Computed values

compound & symmetry & functional & remark & energy of mixing from LaPb3 and LaBi3 in the Pm-3m structure [meV/atom] \\
\hline
tetragonal Bi2 La1 Pb1 & P4/mmm & MACE-MPA-0 (machine-learned potential) & doubtful: the cell and its end members may not have kept one structure & -11.73 \\